Simulation summary

Calculations on hexagonal Laves phase Be₂V with DFT (PBEsol) yield a ΔHf of -0.21 eV/atom.